Calculated properties

* AlGa2ScN4 (P-42m, tetragonal): r2SCAN meta-GGA theoretical smallest direct gap 3.332 eV